DFT results

## rhombohedral BiGa(BO$_3$)$_2$ in R$\bar{3}$, no. 148
PBE results
magnetization M: 0.00 μ_B/atom